1. B2 NiMn (space group Pm-3m), +3% shear strain between [001] and [110]: WC mean density of states in a window of roughly ±0.2 eV centred on E<sub>F</sub> 0.751 states/eV per atom, spin polarization near the Fermi level -64.70 %, maximum atom-resolved spin moment 3.430 μ_B, energy relative to the unstrained structure 3.818 meV per atom, shear stress τ 3.392 GPa
2. Lu6ZnGeC2 (space group P4/mmm): revPBE mean density of states in a window of roughly ±0.2 eV centred on E<sub>F</sub> 0.385 states/eV per atom
3. NbMoS<sub>4</sub> (space group P-6m2), -1% [1-100] uniaxial strain: GFN1-xTB (tight binding) mean density of states in a window of roughly ±0.2 eV centred on E<sub>F</sub> 0.735 states/eV per atom, energy relative to the unstrained structure 0.554 meV per atom, tension-positive uniaxial stress -1.192 GPa
4. PtCuAl (space group P3m1), in the unit cell of NiCuAl: PBE mean density of states in a window of roughly ±0.2 eV centred on E<sub>F</sub> 0.457 states/eV per atom, mean Fermi speed 7.128 10⁵ m/s
5. Tl (space group Fm-3m): SCAN mean density of states in a window of roughly ±0.2 eV centred on E<sub>F</sub> 0.592 states/eV per atom
6. FeGa<sub>2</sub>Te<sub>4</sub> (space group P-42m), (001) in-plane biaxial strain of +1%: r2SCAN (remark: not the ground state) mean density of states in a window of roughly ±0.2 eV centred on E<sub>F</sub> 0.036 states/eV per atom, spin polarization near the Fermi level -33.22 %, maximum atom-resolved spin moment 3.252 μ_B
7. TiMoC (space group I-4m2), +0.5% biaxial strain in the (001) plane: PBE mean density of states in a window of roughly ±0.2 eV centred on E<sub>F</sub> 0.583 states/eV per atom, energy relative to the unstrained structure 0.741 meV per atom, average in-plane stress (σ<sub>xx</sub> + σ<sub>yy</sub>)/2 (tensile > 0) 2.060 GPa
8. NiAs-type SnCu: LDA mean density of states in a window of roughly ±0.2 eV centred on E<sub>F</sub> 0.329 states/eV per atom, mean Fermi speed 11.63 10⁵ m/s
9. ScZr<sub>3</sub>Si<sub>4</sub> (space group Imm2), (001) in-plane biaxial strain of +3%: rVV10 mean density of states in a window of roughly ±0.2 eV centred on E<sub>F</sub> 0.501 states/eV per atom
10. CsCl-type rhodium aluminide: AM05 mean density of states in a window of roughly ±0.2 eV centred on E<sub>F</sub> 0.277 states/eV per atom
11. V<sub>3</sub>Mn<sub>3</sub>Sn<sub>2</sub> (space group P-6m2): SCAN (remark: doubtful) mean density of states in a window of roughly ±0.2 eV centred on E<sub>F</sub> 0.787 states/eV per atom, spin polarization near the Fermi level -15.45 %, maximum atom-resolved spin moment 2.029 μ_B
12. TiTaCSi (space group R3m): AM05 mean density of states in a window of roughly ±0.2 eV centred on E<sub>F</sub> 0.593 states/eV per atom, mean Fermi speed 4.366 10⁵ m/s
13. Ni<sub>2</sub>InSb (space group Fm-3m): SCAN mean density of states in a window of roughly ±0.2 eV centred on E<sub>F</sub> 0.475 states/eV per atom, mean Fermi speed 4.615 10⁵ m/s
14. Ba<sub>2</sub>ZrMnO<sub>6</sub> (space group P4/mmm): PBE (remark: doubtful) mean density of states in a window of roughly ±0.2 eV centred on E<sub>F</sub> 0.241 states/eV per atom, spin polarization near the Fermi level 73.64 %
15. ordered TiTa<sub>0.5</sub>Nb<sub>0.5</sub>N<sub>2</sub> (space group R3m), (0001) in-plane biaxial strain of -0.8%: LDA mean density of states in a window of roughly ±0.2 eV centred on E<sub>F</sub> 0.426 states/eV per atom
16. KSnO<sub>3</sub> (space group P4mm): rSCAN mean density of states in a window of roughly ±0.2 eV centred on E<sub>F</sub> 0.973 states/eV per atom